Q: What does HSE06 give for Cs2Hg(CO3)2 in C2/m?
A: The theoretical bandgap is 2.55 eV.

Task: estimate the r2SCAN+rVV10 result for ordered VTe₁.₅Se₀.₅ in #12.
Answer: theoretical bandgap 0.00 eV

Q: What does r2SCAN give for Sr2AgGaF8 in C2/m?
A: The theoretical bandgap is 3.36 eV.

Task: estimate the r2SCAN+rVV10 result for Ga₂RuBr₈ in #12.
Answer: theoretical bandgap 1.65 eV

Task: estimate the HSE06 result for SrCO3 in C2/m.
Answer: theoretical bandgap 6.20 eV

Q: What does HSE06 give for C2H9BKN in P21/c?
A: The theoretical bandgap is 5.02 eV.

Task: estimate the HSE06 result for K₂AgAuCl₆ in #12.
Answer: theoretical bandgap 0.97 eV

Q: What does HSE06 give for NaCuHg₂F₈ in #65?
A: The theoretical bandgap is 2.59 eV.

Q: What does HSE06 give for Na₄Ce₃ThS₈ in #166?
A: The theoretical bandgap is 0.00 eV.

Task: estimate the HSE06 result for Sr3CdO4 in Cmmm.
Answer: theoretical bandgap 3.55 eV

Q: What does r2SCAN give for Sc2CuAs in P21/m?
A: The theoretical bandgap is 0.00 eV.

Task: estimate the HSE06 result for AgCuPdBr6 in P42nm.
Answer: theoretical bandgap 0.00 eV